First-principles data

Within RPBE at r2SCAN's lattice, N on O's site next to N on O's site in anatase TiO2 (I41/amd) (charge +2, Ci but nearly C2h symmetry) is found to have a length of the defect's N-N bond of 1.240 Å. An N atom (in C2H7Cl2HfN2; bonded to N, 2 C and Hf) of the adsorbed product of the step O-HfCl3* + Me2NNH2 → O-HfCl2(NHNMe2)* + HCl (earlier: HfCl4 binds at O-H and loses Cl as HCl) on α-cristobalite SiO₂(101) with 4.9 Q³ silanols/nm² (adsorption density 0.61 nm⁻²) was studied in r2SCAN+rVV10 (remark: the product may have lower forms), where its length of the N–N bond equals 1.42 Å, its internuclear distance of the nitrogen-carbon bond equals 1.47 Å, its internuclear distance of the nitrogen-hafnium bond equals 2.29 Å and its vertical position with respect to the top non-H surface atom prior to adsorption equals 2.2 Å.